First-principles data

TASK on r2SCAN geometries run on rutile GeO2 (P42/mnm) with a 6.25% Sb fraction on the Ge sublattice (2.2×10²¹ cm⁻³), periodic array of neutral dopants, at the undoped r2SCAN lattice, no spin-orbit coupling (remark: the same calculation in HSE06 missed its lab check) finished: computed Eg(charged) − Eg(neutral) for the undoped host with as many extra electrons in jellium = -0.020 eV, optical band gap widening (undoped host, same electron concentration, jellium background) = 1.791 eV, Drude effective mass of the pure host with as many conduction electrons on a homogeneous positive background = 0.559 mₑ, unscreened plasma energy ħω_p of the undoped host at the same electron density in jellium = 2.35 eV
TASK on r2SCAN geometries run on bulk SiGe (F-43m) in which Be substitutes for 6.25% of the Si (N_Be = 1.5×10²¹ cm⁻³), ordered alloy, periodic array of neutral dopants, at the undoped r2SCAN lattice, no spin-orbit coupling (remark: the same calculation in HSE06 missed its lab check) finished: computed bandgap shift of the undoped host with the same number of holes and a uniform compensating background = 0.070 eV, hole effective mass from the plasma frequency (undoped host in jellium, same p) = 0.367 mₑ, unscreened intraband plasma energy ħω_p of the undoped host cell charged with an equal number of holes in jellium = 3.32 eV
HSE06 on r2SCAN+rVV10 geometries run on 2H-MoS2 (P63/mmc) with Nb on 3.12% of the Mo sites (5.8×10²⁰ cm⁻³), bulk layered crystal, periodic array of neutral dopants, at the undoped r2SCAN+rVV10 lattice, no spin-orbit coupling (remark: this method missed its lab check) finished: computed bandgap shift of the undoped host with the same number of holes and a uniform compensating background = -0.048 eV, hole effective mass from the plasma frequency (undoped host in jellium, same p) = 0.764 mₑ, unscreened intraband plasma energy ħω_p of the undoped host cell charged with an equal number of holes in jellium = 1.02 eV
TASK on r2SCAN geometries run on bulk InP (F-43m) in which Hg substitutes for 6.25% of the In (N_Hg = 1.2×10²¹ cm⁻³), periodic array of neutral dopants, at the undoped r2SCAN+rVV10 lattice, no spin-orbit coupling (remark: the same calculation in HSE06 missed its lab check) finished: computed bandgap shift of the undoped host with the same number of holes and a uniform compensating background = 0.029 eV, blue shift of the absorption edge of the undoped host at the same hole concentration in jellium = 0.529 eV, hole effective mass from the plasma frequency (undoped host in jellium, same p) = 0.526 mₑ, unscreened intraband plasma energy ħω_p of the undoped host cell charged with an equal number of holes in jellium = 1.79 eV
TASK on r2SCAN geometries run on heavily germanium-doped ZnO (P63mc, 2.78% of the zinc replaced, 1.2×10²¹ dopant atoms/cm³), periodic array of neutral dopants, at the undoped r2SCAN lattice, site symmetry 3m, no spin-orbit coupling (remark: the same calculation in HSE06 missed its lab check; another form is close in energy, and other methods may prefer it) finished: computed Eg(charged) − Eg(neutral) for the undoped host with as many extra electrons in jellium = -0.130 eV, optical band gap widening (undoped host, same electron concentration, jellium background) = 1.732 eV, Drude effective mass of the pure host with as many conduction electrons on a homogeneous positive background = 0.540 mₑ, unscreened plasma energy ħω_p of the undoped host at the same electron density in jellium = 2.45 eV
TASK on r2SCAN geometries run on ZnO:V (P6₃mc) with [V] = 5.9×10²⁰ cm⁻³ (1.39% of Zn sites), periodic array of neutral dopants, at the undoped r2SCAN lattice, no spin-orbit coupling (remark: the same calculation in HSE06 missed its lab check) finished: computed Eg(charged) − Eg(neutral) for the undoped host with as many extra electrons in jellium = -0.029 eV, optical band gap widening (undoped host, same electron concentration, jellium background) = 0.857 eV, Drude effective mass of the pure host with as many conduction electrons on a homogeneous positive background = 0.397 mₑ, unscreened plasma energy ħω_p of the undoped host at the same electron density in jellium = 1.43 eV
LAK on r2SCAN geometries run on Zn2SnO4 (P4122), with 6.25% of Zn replaced by In (1.5 × 10^21 cm^-3), periodic array of neutral dopants, site beside 6 O, at the undoped r2SCAN lattice, site symmetry 2, no spin-orbit coupling (remark: the same calculation in HSE06 missed its lab check; another form is close in energy, and other methods may prefer it) finished: computed Eg(charged) − Eg(neutral) for the undoped host with as many extra electrons in jellium = -0.008 eV, optical band gap widening (undoped host, same electron concentration, jellium background) = 1.353 eV, Drude effective mass of the pure host with as many conduction electrons on a homogeneous positive background = 0.465 mₑ, unscreened plasma energy ħω_p of the undoped host at the same electron density in jellium = 2.14 eV
TASK on r2SCAN geometries run on bulk AlSb (F-43m) in which Be substitutes for 6.25% of the Al (N_Be = 1.1×10²¹ cm⁻³), periodic array of neutral dopants, at the undoped r2SCAN+rVV10 lattice, no spin-orbit coupling (remark: the same calculation in HSE06 missed its lab check) finished: computed bandgap shift of the undoped host with the same number of holes and a uniform compensating background = 0.039 eV, hole effective mass from the plasma frequency (undoped host in jellium, same p) = 0.438 mₑ, unscreened intraband plasma energy ħω_p of the undoped host cell charged with an equal number of holes in jellium = 1.84 eV
HSE06 on r2SCAN geometries run on Ga-doped wurtzite CdSe (P6₃mc) with 6.25% of the Cd sites replaced by Ga (1.1×10²¹ cm⁻³), periodic array of neutral dopants, at the undoped r2SCAN+rVV10 lattice, no spin-orbit coupling (remark: this method missed its lab check) finished: computed Eg(charged) − Eg(neutral) for the undoped host with as many extra electrons in jellium = -0.128 eV, optical band gap widening (undoped host, same electron concentration, jellium background) = 1.534 eV, Drude effective mass of the pure host with as many conduction electrons on a homogeneous positive background = 0.433 mₑ, unscreened plasma energy ħω_p of the undoped host at the same electron density in jellium = 1.87 eV
HSE06 on r2SCAN geometries run on AlAs (F-43m) with Te on 1.56% of the As sites (3.4×10²⁰ cm⁻³), periodic array of neutral dopants, at the undoped r2SCAN lattice, no spin-orbit coupling (remark: this method missed its lab check) finished: computed Eg(charged) − Eg(neutral) for the undoped host with as many extra electrons in jellium = -0.023 eV, Drude effective mass of the pure host with as many conduction electrons on a homogeneous positive background = 0.362 mₑ, unscreened plasma energy ħω_p of the undoped host at the same electron density in jellium = 1.14 eV
LAK on r2SCAN geometries run on Be-doped InSb (F-43m, 9.0×10²⁰ cm⁻³, 6.25% of In sites substituted), periodic array of neutral dopants, at the undoped r2SCAN+rVV10 lattice, no spin-orbit coupling (remark: the same calculation in HSE06 missed its lab check) finished: computed bandgap shift of the undoped host with the same number of holes and a uniform compensating background = -0.004 eV, blue shift of the absorption edge of the undoped host at the same hole concentration in jellium = 0.595 eV, hole effective mass from the plasma frequency (undoped host in jellium, same p) = 0.408 mₑ, unscreened intraband plasma energy ħω_p of the undoped host cell charged with an equal number of holes in jellium = 1.75 eV
LAK on r2SCAN+rVV10 geometries run on 2H-WSe2 (P63/mmc) with Sb on 6.25% of the Se sites (2.0×10²¹ cm⁻³), bulk layered crystal, periodic array of neutral dopants, at the undoped r2SCAN+rVV10 lattice, no spin-orbit coupling (remark: the same calculation in HSE06 missed its lab check) finished: computed bandgap shift of the undoped host with the same number of holes and a uniform compensating background = 0.001 eV